DFT results

At the r²SCAN with HSE06 band edges level, a substitutional gadolinium impurity at the germanium site in GeSi$_{3}$ (P$\bar{4}$m2) (ordered compound, μ$_{i}$ set to the pure elements) (remark: not converged with the cell's size; the guest's 4f shell is frozen; not checked against measurements) shows a formation energy with Fermi level in mid gap of 2.39 eV and a most stable charge with Fermi level in mid gap of -1 e. According to rev-vdW-DF2 with HSE06 band edges, a substitutional Ge impurity at the B site (GeB) in hexagonal BN (chemical potentials referenced to the elemental phases) (remark: not converged with the cell's size; not checked against measurements) has a formation energy with Fermi level in mid gap of 5.76 eV and a most stable charge with Fermi level in mid gap of 0.00 e. According to r²SCAN with HSE06 band edges, interstitial Si in wurtzite AlN (P63mc) (with the pure elements as reservoirs) (remark: a lower state may be missing; an unsure finite-size correction; not checked against measurements) has a formation energy with Fermi level in mid gap of 7.79 eV and a most stable charge with Fermi level in mid gap of 2 e. At the r²SCAN+rVV10 with HSE06 band edges level, P in an interstitial position (P_i) in gamma-InSe (chemical potentials referenced to the elemental phases) (remark: a lower state may be missing; not checked against measurements) shows a formation energy with Fermi level in mid gap of 1.94 eV and a most stable charge with Fermi level in mid gap of 0.00 e. At the rev-vdW-DF2 with HSE06 band edges level, N in an interstitial position (N_i) in 2H-MoSe2 (P6_3/mmc) (chemical potentials referenced to the elemental phases) (remark: a lower state may be missing; not checked against measurements) shows a formation energy with Fermi level in mid gap of 2.24 eV and a most stable charge with Fermi level in mid gap of -1 e. At the rev-vdW-DF2 with HSE06 band edges level, Ni in an interstitial position (Ni_i) in ferroelectric orthorhombic ZrO2 (chemical potentials referenced to the elemental phases) (remark: a lower state may be missing; not checked against measurements) shows a formation energy with Fermi level in mid gap of 2.81 eV and a most stable charge with Fermi level in mid gap of 1 e. According to r²SCAN+rVV10 with HSE06 band edges, interstitial H in rhombohedral Sb2Te3 (R-3m) (with the pure elements as reservoirs) (remark: an unsure finite-size correction; a lower state may be missing; not checked against measurements) has a formation energy with Fermi level in mid gap of 0.83 eV and a most stable charge with Fermi level in mid gap of -1 e. At the r²SCAN with HSE06 band edges level, a substitutional O impurity at the C site (OC) in monoclinic B4C (Cm) (Wyckoff 2a site with 4 B neighbours, mean distance 1.56 Å, chemical potentials set to the elemental phases) (remark: not checked against measurements) shows a formation energy with Fermi level in mid gap of -1.56 eV and a most stable charge with Fermi level in mid gap of 0.00 e. According to hybrid DFT (HSE06), Ga on a lattice site (GaSi) in Si (chemical potentials referenced to the elemental phases) (remark: not checked against measurements) has a formation energy with Fermi level in mid gap of 0.58 eV, a most stable charge with Fermi level in mid gap of -1 e, a formation energy with Fermi level at valence band top (charge 0) of 0.96 eV and a formation energy with Fermi level at valence band top (charge -1) of 1.16 eV. At the r²SCAN with HSE06 band edges level, interstitial B in alpha-Ga2O3 (R-3c) (with the pure elements as reservoirs) (remark: a lower state may be missing; not checked against measurements) shows a formation energy with Fermi level in mid gap of -2.25 eV and a most stable charge with Fermi level in mid gap of 3 e. At the rev-vdW-DF2 with HSE06 band edges level, P on Si's site in beta-Si3N4 (P63/m) (with the pure elements as reservoirs) (remark: not checked against measurements) shows a formation energy with Fermi level in mid gap of 3.02 eV and a most stable charge with Fermi level in mid gap of 1 e. According to rev-vdW-DF2 with HSE06 band edges, N in an interstitial position (N_i) in ZnO (chemical potentials referenced to the elemental phases) (remark: a lower state may be missing; not checked against measurements) has a formation energy with Fermi level in mid gap of 3.71 eV and a most stable charge with Fermi level in mid gap of 1 e. At the hybrid DFT (HSE06) level, a substitutional N impurity at the O site (NO) in MgO (chemical potentials referenced to the elemental phases) (remark: not checked against measurements) shows a formation energy with Fermi level in mid gap of 5.30 eV, a most stable charge with Fermi level in mid gap of -1 e, a formation energy with Fermi level at valence band top (charge +3) of 4.73 eV, a formation energy with Fermi level at valence band top (charge +1) of 5.07 eV, a formation energy with Fermi level at valence band top (charge 0) of 6.14 eV and a formation energy with Fermi level at valence band top (charge -1) of 8.57 eV. At the rev-vdW-DF2 with HSE06 band edges level, a substitutional boron impurity at the zinc site in ZnInGaO$_{4}$ (R3m) (Δμ$_{i}$ = 0 for all elements, relative to the elemental phases) (remark: not checked against measurements) shows a formation energy with Fermi level in mid gap of -2.13 eV and a most stable charge with Fermi level in mid gap of 1 e. According to r²SCAN with HSE06 band edges, a substitutional Co impurity at the Al site (CoAl) in monoclinic ordered In0.125Al0.875N (Cm) (chemically ordered alloy, 4b position with a first shell of 4 N at a mean radius of 1.89 Å, each μ fixed at its elemental-phase value) (remark: not checked against measurements) has a formation energy with Fermi level in mid gap of 4.54 eV and a most stable charge with Fermi level in mid gap of 0.00 e. According to r²SCAN with HSE06 band edges, a substitutional Y impurity at the Ga site (YGa) in GaN (chemical potentials referenced to the elemental phases) (remark: not checked against measurements) has a formation energy with Fermi level in mid gap of -0.93 eV and a most stable charge with Fermi level in mid gap of 0.00 e. At the hybrid DFT (HSE06) level, a substitutional Sb impurity at the Ce site (SbCe) in cubic CeO2 (chemical potentials referenced to the elemental phases) (remark: a hybrid suits this metal reservoir poorly; not checked against measurements) shows a formation energy with Fermi level in mid gap of 7.53 eV, a most stable charge with Fermi level in mid gap of 1 e and a formation energy with Fermi level at valence band top (charge +1) of 5.71 eV. According to hybrid DFT (HSE06), Sn on Ge's site in zinc-blende GeSi (F-43m) (with the pure elements as reservoirs) (remark: not checked against measurements) has a formation energy with Fermi level in mid gap of 0.55 eV, a most stable charge with Fermi level in mid gap of 0.00 e and a formation energy with Fermi level at valence band top (charge 0) of 0.55 eV. At the hybrid DFT (HSE06) level, a substitutional Y impurity at the Ga site (YGa) in CuAu-I Ga0.5Al0.5As (ordered compound, μ_i set to the pure elements) (remark: a hybrid suits this metal reservoir poorly; not checked against measurements) shows a formation energy with Fermi level in mid gap of -0.50 eV, a most stable charge with Fermi level in mid gap of 0.00 e and a formation energy with Fermi level at valence band top (charge 0) of -0.50 eV. According to hybrid DFT (HSE06), O in an interstitial position (O_i) in 2H-MoS2 (chemical potentials referenced to the elemental phases) (remark: a lower state may be missing; not checked against measurements) has a formation energy with Fermi level in mid gap of 0.08 eV, a most stable charge with Fermi level in mid gap of 0.00 e and a formation energy with Fermi level at valence band top (charge 0) of 0.08 eV. At the hybrid DFT (HSE06) level, a substitutional F impurity at the O site (FO) in ferroelectric orthorhombic HfO2 (4a site coordinated by 3 Hf and 1 O, average neighbour distance 2.21 Å, with elemental reservoirs) (remark: not checked against measurements) shows a formation energy with Fermi level in mid gap of -0.73 eV, a most stable charge with Fermi level in mid gap of 1 e, a formation energy with Fermi level at valence band top (charge +1) of -3.77 eV and a formation energy with Fermi level at valence band top (charge -1) of 7.30 eV. At the hybrid DFT (HSE06) level, Na in an interstitial position (Na_i) in paratellurite (TeO2) (chemical potentials referenced to the elemental phases) (remark: a lower state may be missing; not checked against measurements) shows a formation energy with Fermi level in mid gap of -0.70 eV, a most stable charge with Fermi level in mid gap of 1 e and a formation energy with Fermi level at valence band top (charge +1) of -2.80 eV. At the r²SCAN with HSE06 band edges level, a substitutional Ir impurity at the Si site (IrSi) in sinoite (Si2ON2) (chemical potentials referenced to the elemental phases) (remark: not converged with the cell's size; not checked against measurements) shows a formation energy with Fermi level in mid gap of 8.54 eV and a most stable charge with Fermi level in mid gap of 0.00 e. At the hybrid DFT (HSE06) level, a substitutional Si impurity at the Sb site (SiSb) in AlSb (chemical potentials referenced to the elemental phases) (remark: not checked against measurements) shows a formation energy with Fermi level in mid gap of 0.81 eV, a most stable charge with Fermi level in mid gap of -1 e and a formation energy with Fermi level at valence band top (charge -1) of 1.69 eV.